First-principles data

crystal; space group; case; theory; calculated VBM–CBM gap [eV]
Na2BeSiO4; P21/c; start: r²SCAN; GW (G0W0@r2SCAN); 8.4